HSE06 hybrid DFT predicts that the (001) surface of Y3Ge2Si2 (C2/m) (13.4 Å film) has a density of states within about 0.2 eV of the Fermi level of 0.331 states/eV per atom.
PET-OMat-S (machine-learned potential) gives V_I⁰ (site 2 of 3) in ordered K₀.₂Na₀.₈I (Immm, #71) (30-atom simulation cell, with respect to the elemental phases) a defect formation energy of 2.98 eV.
DFT-LDA gives the (100) surface of CoNiCu (P4/nmm) (3.7 Å film) a work function of 4.37 eV.
DFT (PBEsol) predicts that ScHfCo₂ (P4/mmm, #123) has a net moment of 0.27 μB/atom.
PET-OMat-S (machine-learned potential) predicts that As_In⁰ (site 2 of 2) in In₂Al₅As₇ (Cm, #8) (42-atom simulation cell, with respect to the elemental phases) has a defect formation energy of 1.44 eV.
rMS-RPBEl gives B_C in Cs₂MnFeC₆N₆ (I4/mmm, #139) (on 1 of 12 sublattice sites) (remark: doubtful: it includes the strain energy of another functional's geometry) a substitution energy of -0.06 eV.
r²SCAN+rVV10 gives TaIrCo₆ (P4/mmm, #123) a density of states within about 0.4 eV of the Fermi level of 0.859 states/eV per atom, a spin polarisation near the Fermi level of -52.76 % and a largest spin moment on one atom of 1.852 μB.
HSE06 hybrid DFT predicts that the (11-20) surface of NaICl2 (P63/mmc) (10.9 Å film) has an ionization energy of 6.64 eV.
SCAN+rVV10 gives Hf substituting for Sc (next to 10 Cu and 8 Ni) in Sc2Ni5Cu5 (Pmmm) (1 in 4) a density of states within about 0.4 eV of the Fermi level of 0.701 states/eV per atom.
HSE06 hybrid DFT predicts that a MgLaZn(101̄0) slab (P6̄2m, #189) (12.7 Å thick layer) (remark: doubtful: it includes the strain energy of another functional's geometry) has a surface energy of 1.03 J/m2.
r²SCAN+D3(BJ)-ATM+SOC predicts that Hf₂TiMoN₂ (Amm2, #38) has a density of states within about 0.2 eV of the Fermi level of 0.476 states/eV per atom.
DFT (PBEsol) predicts that the (100) surface of TiCo (Pnma) (10.4 Å film) has a density of states within about 0.2 eV of the Fermi level of 0.841 states/eV per atom.
PET-OMat-S (machine-learned potential) predicts that Nb₆Mo₅Rh (Immm, #71) (remark: without LO-TO splitting) has a top optical phonon of 244 cm-1.
MS-B86bl predicts that a lead(IV) oxide(100) slab (Pnma, #62) (4.1 Å thick layer) has an ionization energy of 6.94 eV.
MACE-MPA-0+D3(BJ) (machine-learned potential) gives Se_Te (site 3 of 6) in MgHg₂Te₃ (P3m1, #156) (on 1 of 18 sublattice sites) a substitution energy of -0.37 eV.
DFT (PBEsol) gives a Mg₂Sc₂Pd(110) slab (I4/mmm, #139) (9.2 Å thick layer) (remark: doubtful) a density of states within about 0.2 eV of the Fermi level of 0.788 states/eV per atom.
r²SCAN+SOC predicts that WSi₂C₃ (Imm2, #44) has a density of states within about 0.2 eV of the Fermi level of 0.355 states/eV per atom.
PET-MAD-S 1.6+D3(BJ) (machine-learned potential) gives ordered In₀.₄Ga₀.₆As₀.₈Sb₀.₂ (I4̄m2, #119) a volume of 25.7 Å³/atom.
PET-OMAD-S (machine-learned potential) gives a SrZn₃(100) slab (Pmmn, #59) (10.7 Å thick layer) a surface energy of 0.76 J/m2.
DFT (PBEsol) gives Liᵢ⁰ in TlNiGaF₆ (P312, #149) (27-atom supercell) a net spin moment of the cell of 5 μB and a largest spin moment on one atom of 1.450 μB.
HLE16 predicts that a (100)-cut slab of Cd₂HgTe₃ (~14 Å thick ({11-20} of the parent hexagonal lattice)) has a calculated band gap of 1.63 eV.
r2SCAN meta-GGA gives a γ-tellurium dioxide(100) slab (8.6 Å thick layer) an ionization energy of 6.90 eV.
DFT (PBEsol) gives ordered CoSe₁.₇₅S₀.₂₅ (R3, #146) a calculated band gap of 0.00 eV.
r²SCAN+rVV10 predicts that a neutral K vacancy (site 1 of 2) in KTcCl3 (Cc) (40-atom cell) has a net spin moment of the cell of 1 μB and a largest spin moment on one atom of 0.516 μB.